DFT results

formula; space group; case; functional; electron work function [eV]
HfNi3; P63/mmc; (0001) surface, 6.4 Å film; RPBE; 4.22
(11-20) Si2CGe surface; R3m, No. 160; 10.0 Å thick; revPBE; 4.28
Mo3Ag2; C2/m; (100) surface, 20.4 Å film; r²SCAN; 4.02
HfVS4; P2/m, No. 10; 2D sheet, number of layers: 1; GGA-PBE; 5.93
(110) ThSi2-type BaGe2 surface; -; 8.3 Å thick; GGA-PBEsol; 3.18
TiWSi4; F222; (110) surface, 8.0 Å film; DFT-LDA; 4.53
ScInN2; P4/mmm; (110) surface, 4.6 Å film; GGA-PBE; 3.86
(010) RhSi surface; P21/c, No. 14; 6.9 Å thick; GGA-PBEsol; 4.61
(100) RbHg2 surface; Imma, No. 74; 5.3 Å thick; r²SCAN; 2.55
(0001) WRh3 surface; P63/mmc, No. 194; 8.7 Å thick; GGA-PBEsol; 5.35
Zr2Fe; I4/mcm; (101) surface, 6.3 Å film; GGA-PBEsol; 3.85
(110) Fe2CoPd surface; P4/mmm, No. 123; 7.8 Å thick; WC; 4.74